First-principles data

CsPt2S3 [R-3m]
functional: r2SCAN
total magnetic moment per atom: 0.00 μ_B/atom